Within r2SCAN with spin–orbit coupling, Ba2Ca2Bi2Se (space group I4/mmm) is found to have a magnitude of the valence-band spin splitting of 0.00 meV, a valence-band linear Rashba/Dresselhaus spin-splitting coefficient of 0.00 eV Å, a conduction-band spin splitting of 0.00 meV and a SOC-induced spin-splitting parameter α (conduction band) of 0.00 eV Å.
Within r2SCAN with spin–orbit coupling, PbGaCl3 (space group C2/m) is found to have a magnitude of the valence-band spin splitting of 0.00 meV, a valence-band linear Rashba/Dresselhaus spin-splitting coefficient of 0.00 eV Å, a conduction-band spin splitting of 0.00 meV and a SOC-induced spin-splitting parameter α (conduction band) of 0.00 eV Å.
Within r2SCAN with spin–orbit coupling, CsBiHg2S4 (space group I222) is found to have a magnitude of the valence-band spin splitting of 33 meV and a conduction-band spin splitting of 85 meV.
C2H5N4O3PZn (space group C2/c) was studied in r2SCAN with spin–orbit coupling, where its magnitude of the valence-band spin splitting equals 0.00 meV, its valence-band linear Rashba/Dresselhaus spin-splitting coefficient equals 0.00 eV Å, its conduction-band spin splitting equals 0.00 meV and its SOC-induced spin-splitting parameter α (conduction band) equals 0.00 eV Å.
MgZn2SeO6 (space group C2/c) was studied in r2SCAN with spin–orbit coupling, where its magnitude of the valence-band spin splitting equals 0.00 meV, its valence-band linear Rashba/Dresselhaus spin-splitting coefficient equals 0.00 eV Å, its conduction-band spin splitting equals 0.00 meV and its SOC-induced spin-splitting parameter α (conduction band) equals 0.00 eV Å.
C2H12B2N2 (space group P21/c) was studied in r2SCAN with spin–orbit coupling, where its magnitude of the valence-band spin splitting equals 0.00 meV, its valence-band linear Rashba/Dresselhaus spin-splitting coefficient equals 0.00 eV Å, its conduction-band spin splitting equals 0.00 meV and its SOC-induced spin-splitting parameter α (conduction band) equals 0.00 eV Å.
Within r2SCAN with spin–orbit coupling, Cs2Mg2Te2Se (space group C2/m) is found to have a magnitude of the valence-band spin splitting of 0.00 meV, a valence-band linear Rashba/Dresselhaus spin-splitting coefficient of 0.00 eV Å, a conduction-band spin splitting of 0.00 meV and a SOC-induced spin-splitting parameter α (conduction band) of 0.00 eV Å.
C30H38N6O2 (space group P-1) was studied in r2SCAN with spin–orbit coupling, where its magnitude of the valence-band spin splitting equals 0.00 meV, its valence-band linear Rashba/Dresselhaus spin-splitting coefficient equals 0.00 eV Å, its conduction-band spin splitting equals 0.00 meV and its SOC-induced spin-splitting parameter α (conduction band) equals 0.00 eV Å.
CdC2O2N2H6I2 (space group P-1) was studied in r2SCAN with spin–orbit coupling, where its magnitude of the valence-band spin splitting equals 0.00 meV, its valence-band linear Rashba/Dresselhaus spin-splitting coefficient equals 0.00 eV Å, its conduction-band spin splitting equals 0.00 meV and its SOC-induced spin-splitting parameter α (conduction band) equals 0.00 eV Å.
Cs2Hg3Se4 (space group Ibam) was studied in r2SCAN with spin–orbit coupling, where its magnitude of the valence-band spin splitting equals 0.00 meV, its valence-band linear Rashba/Dresselhaus spin-splitting coefficient equals 0.00 eV Å, its conduction-band spin splitting equals 0.00 meV and its SOC-induced spin-splitting parameter α (conduction band) equals 0.00 eV Å.
C5H9N3O (space group P21/c) was studied in r2SCAN with spin–orbit coupling, where its magnitude of the valence-band spin splitting equals 0.00 meV, its valence-band linear Rashba/Dresselhaus spin-splitting coefficient equals 0.00 eV Å, its conduction-band spin splitting equals 0.00 meV and its SOC-induced spin-splitting parameter α (conduction band) equals 0.00 eV Å.
C17H17FO2 (space group P-1) was studied in r2SCAN with spin–orbit coupling, where its magnitude of the valence-band spin splitting equals 0.00 meV, its valence-band linear Rashba/Dresselhaus spin-splitting coefficient equals 0.00 eV Å, its conduction-band spin splitting equals 0.00 meV and its SOC-induced spin-splitting parameter α (conduction band) equals 0.00 eV Å.